Computed values

| Compound | Symmetry | Functional | Remark | Length of lattice vector c [Å] |
|---|---|---|---|---|
| PbTiSr<sub>2</sub>O<sub>6</sub> | P4mm | PBE | doubtful | 4.432 |